Mg3BN3 (P6_3/m) / r²SCAN / hole mass (in the ab plane): 2.3 m_e / hole mass (along c): 2.0 m_e
CoIr3 (P4/mmm) / r²SCAN / states at Fermi level with spin-orbit coupling: 0.86 per eV per atom / cohesive energy with spin-orbit coupling: 5.93 eV/atom
Ca3LaZn8 (R3m) / r²SCAN / interband ε2 (3 eV): 5.8 / interband ε2 (5 eV): 6.4
Ni6GaGe (P4/mmm) / r²SCAN / resistivity times mean free path along worst axis: 19.3 ×10⁻¹⁶ Ω m² / spin polarisation of current: 3 %
Na3BaSr2Sb3 (Amm2), Sb-121 Mossbauer data / r²SCAN+rVV10 / mean isomer shift against InSb: 1.38 mm/s
Rb2K2RhO4 (C2/m) / r²SCAN / nearest neighbours (Rh–O): 1.91 Å / nearest neighbours (K–O): 2.73 Å / nearest neighbours (Rb–O): 2.78 Å
CaLaCu2 (Fm-3m) / r²SCAN / plasma frequency: 4.40 eV / rms Fermi velocity: 4.92 ×10⁵ m/s / resistivity times mean free path: 13.1 ×10⁻¹⁶ Ω m²
Sr2CaAu4Sn3 (P-4m2) / r²SCAN / field gradient Vzz (Sr): 1.81 ×10²¹ V/m² / field gradient's asymmetry (Sr): 0.01 / quadrupole coupling size (Sr): 13.4 MHz / highest NQR line (Sr): 2.23 MHz / field gradient Vzz (Ca): 3.04 ×10²¹ V/m² / field gradient's asymmetry (Ca): 0.00
Ba3NCl3 (C2/m) / r²SCAN+rVV10 / nearest neighbours (Ba–N): 2.36 Å / nearest neighbours (Ba–Cl): 3.07 Å
alpha-ZnSO4 / r²SCAN / distance to the next valence band: 0.00 eV
NiHfSnS3 (Cmcm) / r²SCAN+rVV10 / hole mass (along c): 0.40 m_e / hole mass (along b): 0.53 m_e / hole mass (along a): 2.4 m_e
Ba2Cd2O2TeS (P3m1) / r²SCAN+rVV10 shifted to the HSE06 gap / refractive index at 589 nm (across c): 2.44 / refractive index at 589 nm (along c): 2.28